Q: What does hybrid DFT (HSE06) give for Bi incorporated on the Zr sublattice in monoclinic ZrO2 (charge 0, spin 1/2, about C1 symmetry, nucleus: Zr with 7 O at 2.05 to 2.28 Å, 3.95 Å from the atom with the most spin) (remark: this charge is never the stable one; the isotropic part is numerically unsure by about 3 MHz; the isotropic part lacks core polarization)?
A: The ⁹¹Zr isotropic hyperfine coupling constant is -4.19 MHz.

Q: What does PBEsol on HSE06 geometries give for Si incorporated on the Hf sublattice complexed with Si incorporated on the Hf sublattice in HfZrO4 in Pc, monoclinic (polar orthorhombic phase, Hf and Zr in alternate (001) planes, charge +1, spin 1/2, about C1 symmetry, nucleus: Zr with 7 O at 2.09 to 2.29 Å, 3.7 Å from the atom with the most spin) (remark: a lower, rearranged state exists; the isotropic part is numerically unsure by about 3 MHz; the isotropic part lacks core polarization)?
A: The ⁹¹Zr isotropic hyperfine coupling constant is 2.34 MHz.

Q: What does hybrid DFT (HSE06) give for Ti incorporated on the Hf sublattice complexed with Zr incorporated on the Hf sublattice in monoclinic HfO2 (charge -1, spin 1/2, about C1 symmetry, nucleus: Zr with 7 O at 2.03 to 2.29 Å, part of the defect, 3.85 Å from the atom with the most spin) (remark: hardly checked against measurements for such a metal; the isotropic part is numerically unsure by about 3 MHz; the isotropic part lacks core polarization)?
A: The ⁹¹Zr isotropic hyperfine coupling constant is -0.15 MHz.